## clean Si(001)-(2×1) under +1.5% biaxial strain, neutral Al atom on Si's site, 2.44 nm² surface cell
RPBE//r2SCAN+rVV10 results
remark: r2SCAN+rVV10 missed its lab check; a bare dimer is flat rather than buckled in some state; includes a rearrangement of the surface; may include the trapping of the dopant's carrier; on this stretched face a flat dimer may be lower
E_seg(9→4), site below a dimer row, negative = favourable: -0.10 eV

## vacant O site near the boundary between Al2SiO5 and GaN(0001), 3.0 Å deep in amorphous Al2SiO5, from the Ga-face GaN(0001) interface (no. 1), at a site with bonds to 1 Al and 1 Si
r²SCAN results
remark: one site in one model; one charge is only metastable; includes a wider rearrangement of the stack; not converged with the cell's size; a lower structure may be missing; the same calculation in HSE06 missed its lab check
+2/+1 trap level above the GaN valence band edge: 2.39 eV

## hexagonal lanthanum oxide [P-3m1], point defect Co_La, charge -2, spin 1, about C1 symmetry, nucleus: La with 7 O at 2.33 to 2.99 Å, 3.43 Å from the atom with the most spin, mean of 2 alike
r2SCAN on HSE06 geometries results
remark: hardly checked against measurements for such a metal; the isotropic part lacks core polarization
A_iso(¹³⁹La): -2.30 MHz
b(¹³⁹La) (A∥ = a_iso + 2b): -0.28 MHz

## dissociation of Al(CH3CH(CH2)CH3)Cl2* into AlCl2* and CH3CH(CH2)CH3* on Al-terminated Ni2Al3(10-11)
harmonic transition-state theory on RPBE//rev-vdW-DF2 results
log10 k_fwd (s⁻¹) at 200 °C: 0.4
log10 k_fwd (s⁻¹) at 300 °C: 2.5
log10 k_fwd (s⁻¹) at 400 °C: 4.0
common logarithm of the rate constant of the back reaction in s⁻¹ per site, at 300 °C and unit coverages: 3.2
log10 γ at 300 °C, γ = reaction probability per gas-surface collision: -3.1

## the aqueous equilibrium [Ge(OH)5]⁻ + C4H6O5 ⇌ [Ge(C4H4O5)(OH)3]⁻ + 2 H2O, ligand, in any protonation state: L-malate
r2SCAN-D4/SMD//B3LYP-D4 with 12 explicit outer waters results
remark: not checked against measurements, and ωB97M-V/SMD's mean absolute error on binding constants is 2.5 log units
log K at 25 °C: 6.0

## alpha-quartz SiO2 [P3221], Sn on Si's site next to a vacancy of Si, net spin 1 μB at charge -1 and 0 μB at charge -2, in a metastable form at charge -2
r²SCAN results
remark: the same atoms are lower as another defect; it has rearranged away from the named sites; one vibration describes it poorly; such barriers missed their lab check, and real ones can be far lower
classical thermal barrier for electron capture from the 1D configuration-coordinate model, starting charge state -1: 1.91 eV
ΔEb for e⁻ capture (Marcus), initial charge state -1: 0.74 eV
classical barrier for hole capture at charge state -2 (configuration-coordinate diagram): 2.02 eV
Marcus hole-capture barrier, q = -2: 0.33 eV

## GaN(0001), with three Cl for every four top Ga atoms, recoil ejection of GaCl from the surface, kick along the outward normal to the group GaCl as a whole with ligands that it shared with its neighbours, which has 3 Ga-N, 1 Ga-Cl and 1 Cl-Ga bonds to the surface and whose Ga lies 2.12 Å below the highest atom, 1.05 nm² cell at 0 K
r²SCAN results
pre-recoil average Bader net charge of the chlorine atoms bonded to it: -0.59 e
pre-recoil average Bader net charge of the gallium atoms bonded to it: 1.62 e
pre-recoil average Bader net charge of the nitrogen atoms bonded to it: -1.57 e

## In–P bond cleavage in InCl2(H2O)-PH2 (a cluster model of InP) by HF in aqueous solution, pathway with the entering group first bound to the metal, at 1 M etchant with 3 more explicit waters
ωB97M-V/C-PCM//B3LYP-D4 results
remark: this method missed its lab check; the change with temperature is unreliable; the metal has fewer neighbors than in many solids, so may react far more easily than its film; the metal may hold too few waters; ωB97M-V's barriers on metals are below measured ones
log10(k_Eyring/s⁻¹) per bond at 80 °C with 1 mol/L etchant: 3.6

## protonolysis channel of the gas-phase RhF6 + (CH3)3CNH2 reaction leading to Rh((CH3)3CNH)F5 + HF
transition-state theory with Eckart tunneling on ωB97M-V//ωB97X-D3(BJ) results
remark: this method missed its lab check on rates; in ωB97M-V at 300 °C it's limited by collisions, so only an upper bound; overstated, as the saddle lies below the reactants
log10 of the high-pressure-limit rate constant (cm³ molecule⁻¹ s⁻¹) at 100 °C: -9.5
log10 of the high-pressure-limit rate constant (cm³ molecule⁻¹ s⁻¹) at 200 °C: -9.5
log10 of the high-pressure-limit rate constant (cm³ molecule⁻¹ s⁻¹) at 300 °C: -9.4
log10 of the high-pressure-limit rate constant (cm³ molecule⁻¹ s⁻¹) at 400 °C: -9.4

## near-surface diffusion of atomic H into the Mo(100) slab, H areal density 1.3 nm⁻², from the energetically preferred site in the top 2.15 Å to that 2.15–4.3 Å below the surface
r2SCAN+rVV10 on rescaled rev-vdW-DF2 geometries results
remark: the same calculation in rev-vdW-DF2 missed its lab check
overall electronic energy barrier (w/o ZPVE): 0.39 eV

## Al(C2H5)2(EtCp) adsorbed on Al/Ru-terminated RuAl(110)
r2SCAN+rVV10//rev-vdW-DF2 results
remark: the same calculation in rev-vdW-DF2 missed its lab check on binding energies; an adsorbate's ring lies on the surface, and has nearly left its metal; the slab's lower magnetic state isn't used
harmonic Gibbs free energy of adsorption at 10 Pa and 200 °C: -2.10 eV
harmonic Gibbs free energy of adsorption at 10 Pa and 300 °C: -1.74 eV
harmonic Gibbs free energy of adsorption at 10 Pa and 400 °C: -1.38 eV

## aluminum nitride [P6_3mc], periodically ordered alloy containing 1 O_N per 8 N lattice sites, wurtzite, Al8N7O cell, neutral, P1, pulled along [0001], remaining stresses relaxed
GGA-PBEsol results
remark: not checked against measurements; may be of another magnetic state; the cell distorts with no load, and only one orientation of that was followed; a metastable form, as the cell has a lower one with no load; earlier instabilities weren't tested; the crystal gives way abruptly
theoretical tensile strength, taken at the first true-stress peak: 27.9 GPa
engineering strain corresponding to the ideal tensile strength: 10 %